Simulation summary

At the SevenNet-l3i5 (machine-learned potential) level, a neutral P interstitial in Al2NP (P3m1) (under -2% of biaxial strain in the (0001) plane (on the ordered crystal's own axes), 36-atom cell, from the pure elements) shows an energy of formation of 0.96 eV.